compound  space group  case  method  result
MgSn2O3  C2/m  -  DFT-LDA  formation energy from the elements -1.96 eV atom⁻¹
Sr3Mg2Au3Sn  Amm2  (010) surface, 20.2 Å film  r2SCAN+SOC  work function 2.79 eV